Computed values

| crystal | functional | remark | per-path rate constant for adatom exchange with a surface atom at 25 °C [s⁻¹] | per-path rate constant for adatom exchange with a surface atom at 100 °C [s⁻¹] | per-path rate constant for adatom exchange with a surface atom at 250 °C [s⁻¹] | per-path rate constant for adatom exchange with a surface atom at 400 °C [s⁻¹] |
|---|---|---|---|---|---|---|
| individual Mo ad-atom on Mo(110) whose topmost layer has one in four atoms replaced by Pd | transition-state theory on RPBE with r2SCAN+rVV10's prefactor | not checked against measurements; the added element's arrangement is assumed; the prefactor is assumed, and may be tenfold off | 0.0016 | 1.9 | 6200 | 550000 |
| isolated Ru adatom on strained Cu(100) (in-plane ε$_{xx}$ = ε$_{yy}$ = −3%) | transition-state theory on r2SCAN+rVV10 | not checked against measurements; the prefactor is assumed, and may be tenfold off | 0.00016 | 0.31 | 1800 | 210000 |